## MgCdSSe (P3m1, #156), S-site As (next to 3 Cd and 1 Mg), on 1 of 8 sublattice sites
r²SCAN results
remark: doubtful: the moment doesn't fit the electron count, so bands are partly filled on this k-mesh
net spin moment of the cell: 0.778 μB
largest spin moment on one atom: 0.294 μB

## Mg3BN3 (P63/mmc), Zr substituting for Mg (3-fold site), 1 in 18
r²SCAN results
remark: doubtful
net spin moment of the cell: 0.250 μB
largest spin moment on one atom: 0.076 μB

## VS2N3Br2 (P-1, #2), neutral N monovacancy (site 1 of 3), 32-atom simulation cell
r²SCAN+D3(BJ) results
net spin moment of the cell: 1 μB
largest spin moment on one atom: 0.756 μB

## Cd2ZnSSe2 (Pm, #6), neutral Cd monovacancy (site 1 of 4), 48-atom simulation cell
MS0 results
remark: doubtful: the moment doesn't fit the electron count, so bands are partly filled on this k-mesh
net spin moment of the cell: 1.398 μB
largest spin moment on one atom: 0.227 μB